crystal & case & method & remark & result \\
\hline
Mn substituting for Co at the Σ9 (221)[1-10] symmetric tilt grain boundary in fluorite CoSi₂ & energetically preferred site, 1.27 nm² of boundary area per solute atom & r²SCAN & a lower, rearranged form isn't counted & closest Mn-Si separation at the solute atom 2.31 Å; closest Mn-Co separation at the solute atom 2.62 Å; Bader charge of the Mn solute 0.05 e; Hirshfeld magnetic moment on the Mn solute atom 1.94 Bohr magnetons; Voronoi polyhedral volume of the Mn solute atom 12.7 Å3 \\
Mn on the Co site at the coincidence interface between B20 CoSi(001) and Ti-terminated TiN(111) & site of lowest segregation energy, one solute atom per 1.15 nm², near-coincidence match of 6:15 surface cells, in-plane rotation 0°, misfit accommodated by straining TiN 1.5% and -2.4% & r²SCAN & an idealized interface, with no sites tried inside the TiN; r2SCAN probably overstates its magnetism; the host has moments that may be an artifact; the interface was relaxed in a higher electronic state & closest Mn-Si separation at the solute atom 2.45 Å; closest Mn-Co separation at the solute atom 2.53 Å; closest Mn-Ti separation at the solute atom 2.89 Å; Bader charge of the Mn solute 0.44 e; Hirshfeld magnetic moment on the Mn solute atom 3.10 Bohr magnetons; Voronoi polyhedral volume of the Mn solute atom 13.3 Å3 \\